Formula & Case & Functional & Remark & Transition level above valence band of amorphous ZrO2 (+1/-1) [eV] \\
\hline
H_i near the a-ZrO$_{2}$/a-Al$_{2}$O$_{3}$ interface & z = 3.3 Å into a-ZrO$_{2}$ (z = 0 at interface 1), nearest bonded atoms 1 O at q = +1 and 2 Zr at q = -1 & HISS & one site in one model; the same calculation in HSE06 missed its lab check & 4.48 \\
H_i near the a-ZrO$_{2}$/a-SiO$_{2}$ interface & z = 0.8 Å into a-SiO$_{2}$ (z = 0 at interface 1), nearest bonded atoms 1 O at q = +1 and 1 Zr at q = -1 & HISS & one site in one model; includes a wider rearrangement of the stack; not converged with the cell's size; its depth differs with its charge; the same calculation in HSE06 missed its lab check & 4.22 \\